First-principles data

3C-SiC (space group No. 216), gold substitutional on silicon, most stable configuration of each charge state
functional: DD-r2SCAN
remark: the spin is unsure; not checked against measurements
(+1/0) defect level above the top of the valence band: 0.68 eV
pressure coefficient of the energy separation from the VBM up to the (+1/0) level: 5 meV/GPa
shift per unit pressure of the (+1/0) trap depth measured from the conduction band edge, EC − ET: -6 meV/GPa

monoclinic HfO2 (space group No. 14), complex formed by an indium substitutional on hafnium and the hydrogen interstitial, spin magnetic moments of 1 and 0 μB in charge states +1 and 0, respectively
functional: HISS
remark: the host itself traps this carrier about as well; this method missed its lab check
(+1/0) defect level above the top of the valence band: 0.86 eV
(+1/0) defect level below the bottom of the conduction band: 5.72 eV

h-BN (space group No. 194), missing boron atom, spin magnetic moments of 1 and 2 μB in charge states 0 and -1, respectively
functional: HISS
remark: may be a broken-symmetry spin state; this method missed its lab check
(0/-1) defect level above the top of the valence band: 2.37 eV
(0/-1) defect level below the bottom of the conduction band: 3.89 eV

GeSi3 (space group P-4m2), Ni on Ge's site, an ordered alloy
functional: G₀W₀@r2SCAN + r2SCAN relaxation energies
remark: less sure for a partly filled d or f shell; not converged with the cell's size; not checked against measurements
(+1/0) defect level above the top of the valence band: 0.16 eV